{"compound": "Pt3In0.75Zn0.25", "space_group": "Pm-3m", "system": "random solid solution", "method": "r2SCAN", "average platinum–indium nearest-neighbour (NN) separation [Å]": 2.83, "average platinum–zinc nearest-neighbour (NN) separation [Å]": 2.78}
{"compound": "BaCo0.25Mg0.75F4", "space_group": "Cmc21", "system": "random solid solution", "method": "r2SCAN+U", "average cobalt–fluorine nearest-neighbour (NN) separation [Å]": 2.05, "average magnesium–fluorine nearest-neighbour (NN) separation [Å]": 2.00}
{"compound": "Mg0.5Ca0.5CN2", "space_group": "R-3m", "system": "random solid solution", "method": "r2SCAN", "average magnesium–nitrogen nearest-neighbour (NN) separation [Å]": 2.24, "average calcium–nitrogen nearest-neighbour (NN) separation [Å]": 2.43}
{"compound": "ZrTe1.481Se0.519", "space_group": "P-3m1", "system": "random solid solution", "method": "r2SCAN+rVV10", "average zirconium–tellurium nearest-neighbour (NN) separation [Å]": 2.91, "average zirconium–selenium nearest-neighbour (NN) separation [Å]": 2.69}
{"compound": "Nb0.722Cr0.278Si2", "space_group": "P6222", "system": "random solid solution", "method": "r2SCAN", "average niobium–silicon nearest-neighbour (NN) separation [Å]": 2.68, "average chromium–silicon nearest-neighbour (NN) separation [Å]": 2.61}
{"compound": "Y0.25Ca0.75TiO3", "space_group": "Pnma", "system": "random solid solution", "method": "r2SCAN+U", "average yttrium–oxygen nearest-neighbour (NN) separation [Å]": 2.43, "average calcium–oxygen nearest-neighbour (NN) separation [Å]": 2.50}
{"compound": "Ba3V0.5P1.5O8", "space_group": "R-3m", "system": "random solid solution", "method": "r2SCAN", "average vanadium–oxygen nearest-neighbour (NN) separation [Å]": 1.71, "average phosphorus–oxygen nearest-neighbour (NN) separation [Å]": 1.55}
{"compound": "TiV3O7", "space_group": "P1", "system": "random solid solution", "method": "r2SCAN+U", "average titanium–oxygen nearest-neighbour (NN) separation [Å]": 1.98, "average vanadium–oxygen nearest-neighbour (NN) separation [Å]": 2.00}
{"compound": "Mg0.75Zn0.25SiN2", "space_group": "Pna21", "system": "random solid solution", "method": "r2SCAN", "average magnesium–nitrogen nearest-neighbour (NN) separation [Å]": 2.08, "average zinc–nitrogen nearest-neighbour (NN) separation [Å]": 2.06}
{"compound": "Mo0.875Cr0.125Te2", "space_group": "P63/mmc", "system": "random solid solution", "method": "r2SCAN+rVV10", "average molybdenum–tellurium nearest-neighbour (NN) separation [Å]": 2.72, "average chromium–tellurium nearest-neighbour (NN) separation [Å]": 2.68}
{"compound": "Ti0.5Ta0.5Fe2", "space_group": "P63/mmc", "system": "random solid solution", "method": "r2SCAN", "⟨dNN(Ti–Ti)⟩ [Å]": 2.95, "average titanium–tantalum nearest-neighbour (NN) separation [Å]": 2.97, "average titanium–iron nearest-neighbour (NN) separation [Å]": 2.84, "⟨dNN(Ta–Ta)⟩ [Å]": 2.97, "average tantalum–iron nearest-neighbour (NN) separation [Å]": 2.84}
{"compound": "BiFe0.25Al0.75O3", "space_group": "R3c", "system": "random alloy", "method": "r2SCAN+U", "average iron–oxygen nearest-neighbour (NN) separation [Å]": 2.02, "average aluminum–oxygen nearest-neighbour (NN) separation [Å]": 1.94}
{"compound": "LaLu0.25Sc0.75O3", "space_group": "Pnma", "system": "random solid solution", "method": "r2SCAN", "average lutetium–oxygen nearest-neighbour (NN) separation [Å]": 2.19, "average scandium–oxygen nearest-neighbour (NN) separation [Å]": 2.12}
{"compound": "YPd0.238Ni0.762Al", "space_group": "P-62m", "system": "random solid solution", "method": "r2SCAN", "average yttrium–palladium nearest-neighbour (NN) separation [Å]": 2.94, "average yttrium–nickel nearest-neighbour (NN) separation [Å]": 2.87, "average palladium–aluminum nearest-neighbour (NN) separation [Å]": 2.68, "average nickel–aluminum nearest-neighbour (NN) separation [Å]": 2.64}
{"compound": "BeTe0.754Se0.246", "space_group": "F-43m", "system": "random solid solution", "method": "r2SCAN", "average beryllium–tellurium nearest-neighbour (NN) separation [Å]": 2.44, "average beryllium–selenium nearest-neighbour (NN) separation [Å]": 2.29}
{"compound": "ZnSn0.75Si0.25P2", "space_group": "I-42d", "system": "random solid solution", "method": "r2SCAN", "average tin–phosphorus nearest-neighbour (NN) separation [Å]": 2.51, "average silicon–phosphorus nearest-neighbour (NN) separation [Å]": 2.29}